crystal & symmetry & case & theory & remark & result \\
\hline
Hf3 Sc1 Zn8 & P3m1, #156 & - & HSE06 & - & density of states within about 0.4 eV of the Fermi energy 0.645 states/eV per atom \\
Ag1 Bi1 La2 & P4/mmm, #123 & Cu replacing Ag, 1 in 8 & PBEsol & - & density of states within about 0.4 eV of the Fermi energy 0.878 states/eV per atom \\
B1 Ga1 V2 & R3m, #160 & - & WC & - & density of states within about 0.4 eV of the Fermi energy 0.498 states/eV per atom \\
D022 NbPd$_3$ & - & Li replacing Pd (site 1 of 2), 16.7% Li & HSE06 & - & density of states within about 0.4 eV of the Fermi energy 0.378 states/eV per atom \\
Hf4SbAs2P & P-6m2 & Ag substituting for Sb, 1 in 4 & r2SCAN & - & density of states within about 0.4 eV of the Fermi energy 0.356 states/eV per atom \\
Ge3 Pd1 Pt7 Si5 & Pm, #6 & neutral vacancy on the Ge sublattice (next to 2 Ge, 2 Pd and 4 Pt), 32-atom cell & r2SCAN & - & density of states within about 0.4 eV of the Fermi energy 0.232 states/eV per atom \\
Ga1 Sc5 Te4 & I4/m, #87 & neutral vacancy on the Sc sublattice (next to 1 Ga and 5 Te), 30-atom cell & HSE06 & - & density of states within about 0.4 eV of the Fermi energy 0.296 states/eV per atom \\
Sb1 Sr1 Y1 & I4/mmm, #139 & P replacing Sb, 25% P & HSEsol & - & density of states within about 0.4 eV of the Fermi energy 0.780 states/eV per atom \\
VPdTe4 & - & Fe substituting for V in a sheet, 1 in 6 & HSE06 & - & density of states within about 0.4 eV of the Fermi energy 0.270 states/eV per atom; spin polarisation near the Fermi level 1.64 %; largest local magnetic moment (spin contribution) 1.627 μB \\
Nb1 Ti1 Zn4 & F$\bar{4}$3m, #216 & neutral Ti antisite on the Zn site, 24-atom cell & LDA & - & density of states within about 0.4 eV of the Fermi energy 0.959 states/eV per atom \\
In1 Pd4 Sc2 Y1 & R$\bar{3}$m, #166 & neutral Y antisite on the In site, 32-atom cell & r2SCAN+rVV10 & - & density of states within about 0.4 eV of the Fermi energy 0.570 states/eV per atom \\
NiCu4Al2 & R3m & Pd substituting for Cu (site 1 of 4), 25% Pd & PBEsol & - & density of states within about 0.4 eV of the Fermi energy 0.460 states/eV per atom \\
MgY2Rh & P4/mmm & - & HSE06 & - & density of states within about 0.4 eV of the Fermi energy 0.590 states/eV per atom \\
hexagonal niobium disilicide & - & Sc replacing Nb, 11.1% Sc & LDA & - & density of states within about 0.4 eV of the Fermi energy 0.297 states/eV per atom \\
Co1 Mg1 Ru1 Ta1 & F$\bar{4}$3m, #216 & neutral Ru antisite on the Mg site, 32-atom cell & PBEsol & - & density of states within about 0.4 eV of the Fermi energy 0.518 states/eV per atom; spin polarisation near the Fermi level 3.55 %; total spin magnetic moment of the cell 2.588 μB; largest local magnetic moment (spin contribution) 0.538 μB \\
Ir4 Mn1 Si3 Y2 & P$\bar{4}$m2, #115 & - & HSE06 & not the ground state & density of states within about 0.4 eV of the Fermi energy 0.390 states/eV per atom; spin polarisation near the Fermi level -1.35 %; largest local magnetic moment (spin contribution) 4.018 μB \\
LaY2InO & P4/mmm & neutral O vacancy, 30-atom cell & PBEsol & - & density of states within about 0.4 eV of the Fermi energy 0.687 states/eV per atom \\
Ag14 Au1 Bi1 & Amm2, #38 & neutral Bi antisite on the Ag site (site 5 of 7), 32-atom cell & BLYP & - & density of states within about 0.4 eV of the Fermi energy 0.264 states/eV per atom \\
Mo1 S2 Se6 Ti2 Zr1 & C2, #5 & - & r2SCAN+rVV10 & - & density of states within about 0.4 eV of the Fermi energy 0.307 states/eV per atom; spin polarisation near the Fermi level 57.49 %; largest local magnetic moment (spin contribution) 1.491 μB; ΔH$_{mix}$ relative to Ti$_2$ZrMoSe$_8$ (C2/m) and Ti$_2$ZrMoS$_8$ (C2/m) 1.418 meV/atom \\
Cu4 Pd1 Ta1 & F$\bar{4}$3m, #216 & - & r2SCAN+SOC & - & density of states within about 0.4 eV of the Fermi energy 0.448 states/eV per atom \\
Co3 Ge1 Y2 & P6$_3$/mmc, #194 & - & HSE06 & - & density of states within about 0.4 eV of the Fermi energy 0.615 states/eV per atom \\
Nb3 Ta13 & Amm2, #38 & neutral vacancy on the Ta sublattice (site 3 of 7), 32-atom cell & HSEsol & doubtful & density of states within about 0.4 eV of the Fermi energy 0.961 states/eV per atom \\
Heusler FeCo$_2$Ga & - & - & r2SCAN+rVV10 & - & density of states within about 0.4 eV of the Fermi energy 0.465 states/eV per atom; spin polarisation near the Fermi level -14.36 %; largest local magnetic moment (spin contribution) 2.913 μB \\
Al3 Ca2 Ga5 & P$\bar{4}$m2, #115 & neutral Ga antisite on the Al site (5-fold site), 30-atom cell & r2SCAN & - & density of states within about 0.4 eV of the Fermi energy 0.226 states/eV per atom \\